r2SCAN+rVV10 gives bilayer GeTe (remark: this method failed a lab check: normal stiffness) a normal stiffness K_n of 48.8 GPa/nm.

r2SCAN+rVV10 gives bilayer Mg2Al2S5 a normal stiffness K_n of 41.4 GPa/nm, a tangential interface stiffness (K_t) of 11.5 GPa/nm and a van der Waals gap (nucleus to nucleus) of 3.25 Å.

r2SCAN+rVV10 gives bilayer HfGeTe4 a normal stiffness K_n of 40.7 GPa/nm, a tangential interface stiffness (K_t) of 24.7 GPa/nm and a van der Waals gap (nucleus to nucleus) of 0.647 Å.

r2SCAN+rVV10 predicts that bilayer Mg2Al2Te5 has a normal stiffness K_n of 29.7 GPa/nm, a tangential interface stiffness (K_t) of 8.35 GPa/nm and a van der Waals gap (nucleus to nucleus) of 3.57 Å.